DFT results

In3Se4 in R-3m
functional: r²SCAN+D3(BJ)
electronic DOS in a window of about ±0.2 eV centered on the Fermi energy: 0.154 states/eV per atom